Computed values

With PBEsol, we obtain for a (100)-oriented HgAu3V10Nb2 surface (space group Pmmm) a surface energy σ of 2.31 J/m^2.